PtNiSi2 (space group Pmc21), (010) surface, 17.2 Å film by DFT-LDA -> N(E) within ~0.2 eV of EF 0.417 states/eV per atom
intermetallic GaPb₂Sn₂ (space group P2/c) by GGA-PBE -> N(E) within ~0.2 eV of EF 0.459 states/eV per atom
TiMoN2 (space group P-3m1), (10-10) surface, 9.8 Å film by DFT-LDA -> N(E) within ~0.2 eV of EF 0.446 states/eV per atom
TaWS₂Se₂ (space group Pm) by GGA-PBE -> N(E) within ~0.2 eV of EF 0.458 states/eV per atom
dhcp cobalt, (0001) surface, 18.2 Å film by GGA-PBE -> N(E) within ~0.2 eV of EF 0.881 states/eV per atom, spin polarization ratio near the Fermi energy -64.65 %, largest local magnetic moment (spin contribution) 1.767 Bohr magnetons
tantalum disilicide, film with its surfaces parallel to the (0001) planes, about 9 Å thick, with Sn for the outermost Si by DFT-LDA -> N(E) within ~0.2 eV of EF 0.706 states/eV per atom
orthorhombic platinum silicide (space group Pnma) by GGA-PBEsol -> N(E) within ~0.2 eV of EF 0.246 states/eV per atom
intermetallic LaAu₂ (space group P6/mmm), (101̄1) surface, 5.4 Å film by r²SCAN -> N(E) within ~0.2 eV of EF 0.631 states/eV per atom
palladium ditelluride (space group P3̄m1), (112̄0) surface, 10.1 Å film by r²SCAN -> N(E) within ~0.2 eV of EF 0.460 states/eV per atom
MnP-type nickel germanide by GGA-PBEsol -> N(E) within ~0.2 eV of EF 0.289 states/eV per atom
intermetallic Sc₂Nb₂AuAg (space group Cm) by GGA-PBE -> N(E) within ~0.2 eV of EF 0.784 states/eV per atom, VRH shear modulus G 39.28 GPa, Young's modulus (Voigt–Reuss–Hill average) 105.3 GPa
zirconium nitride (space group P6₃/mmc), (101̄0) surface, 5.5 Å film by GGA-PBEsol -> N(E) within ~0.2 eV of EF 0.435 states/eV per atom
YRu2Si2 (space group I4/mmm) by rev-vdW-DF2 -> N(E) within ~0.2 eV of EF 0.501 states/eV per atom
rhombohedral Bi (space group R-3m), (10-11) surface, 18.9 Å film by DFT-LDA -> N(E) within ~0.2 eV of EF 0.240 states/eV per atom
intermetallic Li₂AgSn₂ (space group I4₁/amd), (001) surface, 5.0 Å film by PBE+D3 -> N(E) within ~0.2 eV of EF 0.763 states/eV per atom
fluorite-type Al₂Cu, (110) surface, 8.2 Å film by GGA-PBEsol (remark: doubtful) -> N(E) within ~0.2 eV of EF 0.536 states/eV per atom